Task: estimate the HSE06 + SOC result for holes in InAl3Sb4 (P-43m).
Answer: thermoelectric power at 600 K and a carrier density of 1e+18 cm⁻³ 531 μV K⁻¹, thermoelectric power at 600 K and a carrier density of 1e+19 cm⁻³ 335 μV K⁻¹, thermoelectric power at 600 K and a carrier density of 1e+20 cm⁻³ 157 μV K⁻¹ and thermoelectric power at 600 K and a carrier density of 1e+21 cm⁻³ 55 μV K⁻¹

Task: estimate the r²SCAN result for tetragonal B2Nb2Ru (P4/mnc) (remark: without LO-TO splitting).
Answer: highest-frequency Γ mode without LO–TO splitting 620 cm-1

Task: estimate the PBEsol on HSE06 bands + SOC result for n-type carriers in cubic AlGa3P4 (P-43m).
Answer: ħω_max 56 meV

Q: What does r²SCAN give for LiSiON (Pca21)?
A: The isochoric specific heat capacity (298 K) is 0.934 kJ/(kg K).